Calculated properties

ZrCrAl₆ (P4/mmm, #123) by r2SCAN -> E_form -0.3 eV/atom
Sr2ScBi2 (Ibam) by r²SCAN+rVV10 -> average Bader volume per Sr atom 23.2 Å3, average Bader volume per Sc atom 15.6 Å3, average Bader volume per Bi atom 59.6 Å3
Ga₂Ti₇O₆ (C2/m, #12) by r2SCAN -> modulus of rigidity 103 GPa, elastic modulus (E) 259 GPa, ν 0.26, theoretical density 5.34 g/cm3, bulk modulus B 179 GPa, AU 0.22
Ti2NiSb (P21/m) by r2SCAN -> modulus of rigidity 55.1 GPa, elastic modulus (E) 145 GPa, ν 0.31, theoretical density 6.75 g/cm3, bulk modulus B 127 GPa, AU 1.8
Na2NbPN4 (I-4) by r2SCAN -> electron density-of-states effective mass 1.2 m_0, conduction band effective density of states Nc at room temperature 3.1e+19 cm⁻³, energy separation to the next conduction band 0.74 eV, effective mass of holes 2.1 m_0, density-of-states mass md* for holes 5.4 m_0, effective DOS Nv (T = 300 K) 3.1e+20 cm⁻³
BaGaF₅ (C2/c, #15) by r2SCAN -> mean net atomic charge of Ba from Bader analysis 1.76 e, mean net atomic charge of Ga from Bader analysis 2.21 e, mean net atomic charge of F from Bader analysis -0.79 e
Sr₃MgRu₂O₉ (P2₁/c, #14) by r2SCAN -> average Bader volume per Sr atom 15.6 Å3, average Bader volume per Mg atom 4.4 Å3, average Bader volume per Ru atom 9.5 Å3, average Bader volume per O atom 12.5 Å3
Rb₄CdNp₃O₁₂ (Im3̄m, #229) by r2SCAN -> hull distance 0.0 meV/atom, cohesive energy Ec 5.23 eV/atom, theoretical density 7.13 g/cm3, spin-orbit-corrected formation energy per atom -2.705 eV/atom
Sr₂LaMn₂O₇ (I4/mmm, #139) by r²SCAN+U -> unscreened Drude plasma energy 2.78 eV, minimum principal-axis bare plasma energy ħω_p,min 0.60 eV, lowest plasmon energy ħω_pl 11.55 eV, solar absorptance αs (opaque) 73 %, luminous transmittance of a 10 nm thick film 82 %, width of the hyperbolic region 0.94 eV
LaCu₂AlS₄ (I222, #23) by r2SCAN -> hull distance 78 meV/atom, cohesive energy Ec 4.65 eV/atom, theoretical density 4.44 g/cm3
Mg₂AgSn₂ (Cmmm, #65) by r2SCAN (remark: elastically unstable) -> theoretical density 5.86 g/cm3
Ta₂Nb₃In (P4/mmm, #123) by r2SCAN -> Fermi-level density of states 0.77 per eV per atom
H3BO3 (P32) by r²SCAN+rVV10 -> hull distance 0.0 meV/atom, cohesive energy Ec 4.76 eV/atom, theoretical density 1.68 g/cm3 [lab value: H3BO3 (P-1): cohesive energy 3057.5 kJ/mol (298 K, enthalpy of atomisation at 298.15 K); H3BO3 (triclinic, P-1): density 1.5 g/cm³ (298 K)]
Y₂ScSi₂ (P4/mbm, #127) by r2SCAN -> dNN(Si–Si) 2.47 angstrom, Sc–Si nearest-neighbor distance 2.89 angstrom, Y–Si nearest-neighbor distance 2.98 angstrom
(H₃O)I·2H₂O (Cc, #9) by r²SCAN+rVV10 -> 2p orbital population per O atom (occupied states) 5.0, centroid of the occupied O 2p PDOS (E_VBM = 0) -6.01 eV, 1s orbital population per H atom (occupied states) 0.4, centroid of the occupied H 1s PDOS (E_VBM = 0) -8.65 eV, 5p orbital population per I atom (occupied states) 5.6, centroid of the occupied I 5p PDOS (E_VBM = 0) -0.81 eV
HfTi₄N₆ (Cmcm, #63) by r2SCAN -> 11 component of the elastic stiffness tensor in Voigt notation 616 GPa, 12 component of the elastic stiffness tensor in Voigt notation 144 GPa, 13 component of the elastic stiffness tensor in Voigt notation 151 GPa, 22 component of the elastic stiffness tensor in Voigt notation 505 GPa, 23 component of the elastic stiffness tensor in Voigt notation 158 GPa, 33 component of the elastic stiffness tensor in Voigt notation 405 GPa